DFT results

SiTi [Pnma], interstitial P by PBEsol + defect scattering theory (remark: not checked against measurements; only the initial slope, as a whole at.% may add far less) => average residual resistivity per at.% over crystal directions, dilute limit 101 μΩ cm per at.%
gaseous RhClBr2⁻, quartet, anion of: dibromochlororhodium by ωB97X-D3(BJ) (remark: a ground state's spin is unsure) => Hirshfeld charge on Rh 0.32 e, Hirshfeld charge on Cl -0.44 e, Hirshfeld partial charge on each bromine atom -0.44 e, Hirshfeld atomic spin population of rhodium 2.38, Hirshfeld atomic spin population of chlorine 0.20, Hirshfeld ρ_s per Br atom 0.21
N dangling bond (backed by two Si) near the interface of nitrided SiO2 on Si0.75Ge0.25(110) strained to Si, at a depth of 0.2 Å in the Si0.75Ge0.25 from interface 2 by HSE (remark: one site in one model; the defect moves or rebonds away from this site) => integrated spin density in charge state +1 0.00 μB, d(N–Si), shortest bond of the N atom, q = +1 1.689 Å, IAO charge of the N atom, charge state +1 -1.06 e
reaction ReO(OH)(g) + e⁻ → ReO⁺(g) + OH⁻(g) + e⁻ by ωB97M-V//ωB97X-D3(BJ) (remark: not checked against measurements; a ground state's spin is unsure) => thermodynamic energy threshold E_thr at 0 K 11.96 eV
GaN [F-43m], substitutional Y on the Ga site at the (111) intrinsic stacking fault, net charge 0 e by r²SCAN (remark: not checked against measurements) => segregation energy at the site closest to the fault plane (negative = bound) -0.155 eV, change in fault energy per 1% of sites, estimated for a dilute random solid solution -6.5 mJ/m²
methyl-functionalized amorphous SiO2 (model of SiOCH) with 2.8 Si-CH3/nm² and 1.4 OH/nm², reaction O-H* + SiH3Me → O-SiH2Me* + H2 (SiH3Me = methylsilane), 1.45 nm² periodic slab, gas held at 10 Pa by transition-state theory on HSE06-D3(BJ)//r²SCAN+rVV10 (remark: not checked against measurements; one patch of a glass that a learned potential made; the slab may have a lower form) => log10 of the desorption rate constant of the gaseous product in s⁻¹ at 250 °C 12.5
the gas-phase dissociation ZrHCl2⁺ → ZrCl2⁺ + H by ωB97M-V//ωB97X-D3(BJ) (remark: not checked against measurements) => dissociation energy (T = 0 K) 2.66 eV
CN4Si2 [Aea2], interstitial Li by r²SCAN (remark: this charge state isn't settled) => net atomic charge of Li from Bader analysis, defect charge state -1 0.90 e, net atomic charge of Li from Bader analysis, defect charge state -2 0.90 e, net atomic charge of Li from Bader analysis, defect charge state -3 0.90 e
*SiCl2I2 → *SiCl2I + *I on NiSi2(111) (Si-terminated) by optB88-vdW//rev-vdW-DF2 (remark: the same calculation in rev-vdW-DF2 missed its lab check) => forward barrier E_a,fwd, referenced to the adsorbed reactant 0.37 eV, transition-state energy relative to the gas-phase reactant -0.36 eV
outward nitrogen transport at the (111)-oriented iridium surface, areal density 1.7 N atoms/nm², from the strongest binding site no more than 2.15 Å below the surface to the strongest one on it by r²SCAN+rVV10 + harmonic transition-state theory on rescaled rev-vdW-DF2 geometries and vibrations => lg(k/s⁻¹) at 200 °C 11.8, lg(k/s⁻¹) at 300 °C 12.1, lg(k/s⁻¹) at 400 °C 12.2
dissociative ionization of gaseous RuClBr into RuCl + Br⁺ + 2 e⁻ by electron impact by r²SCAN-D4//ωB97X-D3(BJ) (remark: not checked against measurements; includes a large, rough spin-orbit shift) => thermodynamic energy threshold E_thr at 0 K 15.51 eV
hydroxylated m-ZrO2(-111), bridging OH coverage 4.5 nm⁻², reaction O-H* + MoOCl4 → O-MoOCl3* + HCl, 1.33 nm² periodic slab, gas held at 10 Pa by transition-state theory on ωB97M-V//r²SCAN+rVV10 (remark: r2SCAN+rVV10 missed its lab check on sticking probabilities; a lower path may exist; includes a rearrangement of the surface; the adsorbed product is no minimum) => log10 of the net rate per site in s⁻¹ at 150 °C, ignoring competing reactions 4.2, log10 of the net rate per site in s⁻¹ at 250 °C, ignoring competing reactions 4.2, log10 of the net rate per site in s⁻¹ at 350 °C, ignoring competing reactions 4.1, log10 of the net rate per site in s⁻¹ at 450 °C, ignoring competing reactions 4.1
bare RuAl (110) substrate, Cl atom (bonded to Al and 2 Ru of the surface; one of 2 alike) of reacted PCl3 (split into P (on Al and Ru) and 3 × Cl (on Al and Ru)), 1.00 nm⁻² coverage by PBEsol ΔSCF on r²SCAN+rVV10 geometries (remark: its lab check passed, but had no case like this; other products may be lower) => Cl 2p3/2 core-electron binding energy (CEBE) from E_F on a scale anchored to one measured line 198.92 eV
aqueous Ga-N scission with NH3 as the etching species (Ga(OH)2(H2O)-NHGa(OH)2(H2O) cluster for GaN), plus 3 explicit H2O, etchant conc. 1 M, route beginning with attachment of the incoming group to the metal by B3LYP-D4/C-PCM (remark: this method missed its lab check; the metal has fewer neighbors than in many solids, so may react far more easily than its film; the metal may hold too few waters; ωB97M-V's barriers on metals are below measured ones; forms with a further bridge, which can be much lower, were left out) => ΔG(lower → upper point) at T = 25 °C using the barrier-determining pair from ωB97M-V 67.6 kJ mol⁻¹
loss of one H atom from adsorbed CH3C(CH3)O to the Ru(0001) surface, leaving CH3C(CH2)O* and H* by rev-vdW-DF2 (remark: not checked against measurements) => reaction energy with each species adsorbed separately -0.62 eV
amorphous Si3N4 with 4.3×10¹⁴ cm⁻² NH2 and 4.3×10¹⁴ cm⁻² NH, dichlorobis(cyclopentadienyl)hafnium adsorbed on a full inhibitor layer of acetic acid (bound by AcOH + NH2* → C2H3O2* + NH3; 4.3 per nm²), less one molecule per cell,, surface cell area 1.16 nm² by transition-state theory on HSE06-D3(BJ)//r²SCAN+rVV10 (remark: not checked against measurements; one patch of a glass that a learned potential made; the slab has a lower form; with estimated vibrations) => Arrhenius desorption activation energy of the intact molecule at 250 °C 1.00 eV, log10 of the molecular desorption rate constant in s⁻¹ at 150 °C 5.7, log10 of the molecular desorption rate constant in s⁻¹ at 250 °C 8.0, log10 of the molecular desorption rate constant in s⁻¹ at 350 °C 9.6